GGA-PBEsol run on tetragonal Sc2BC2 in I4/mmm, no. 139 finished: lowest zone-center optical phonon frequency (negative if imaginary) = 211.2 1/cm
rev-vdW-DF2 run on rhombohedral SnGe3Se2Te2 in R3m, no. 160, -1.5% uniaxial strain along [1-100] (remark: doubtful: the gap is so narrow that the bands may be inverted) finished: reciprocal of the direction-averaged inverse hole effective mass = 0.186 mₑ